Calculated properties

When the (100) surface of Al2BeS4 [Fd-3m] is calculated with r²SCAN, the ionization energy is 6.3 eV.

We ran r²SCAN on the (010) surface of alpha-BiNbO4 and found that its ionization energy is 5.6 eV.

We ran r²SCAN+rVV10 on the (101) surface of Al4Bi2InSb3 [C2] and found that its ionization energy is 4.8 eV.

When the (100) surface of SrGa2O4 [Pnma] is calculated with r²SCAN, the ionization energy is 3.5 eV.

When the (010) surface of CdS4Zn [P2_1/c] is calculated with r²SCAN, the ionization energy is 5.4 eV.

We ran r²SCAN on the (010) surface of CoSbTe [Pca21] (no spin) and found that its ionization energy is 5.0 eV.

When the (11-20) surface of C3Si2Ti [R3m] is calculated with r²SCAN, the ionization energy is 5.2 eV.

When the (110) surface of Rb2WO3(TeO3) [P213] is calculated with r²SCAN, the ionization energy is 6.2 eV.

We ran r²SCAN on the (210) surface of Cu2B2Se3S [Pmn21] and found that its ionization energy is 5.2 eV.

We ran r²SCAN+U on the (010) surface of MnO4Ti [Cmmm] and found that its ionization energy is 7.4 eV.

When the (010) surface of GdYAl2O6 [Pmn21] is calculated with r²SCAN, the ionization energy is 6.4 eV.

When the (01-12) surface of KMg2S4Sc [P-3m1] is calculated with r²SCAN, the ionization energy is 4.8 eV.

We ran r²SCAN+rVV10 on the (10-12) surface of Ba8Hf7O24Pt [P-3m1] and found that its ionization energy is 4.2 eV.

We ran r²SCAN on the (110) surface of chalcopyrite MgSiN2 [I-42d] and found that its ionization energy is 5.5 eV.

When the (11-20) surface of CdHgTe2 [R3m] is calculated with r²SCAN, the ionization energy is 5.3 eV.

We ran r²SCAN on the (100) surface of BLaN2 [P2_1] and found that its ionization energy is 5.1 eV.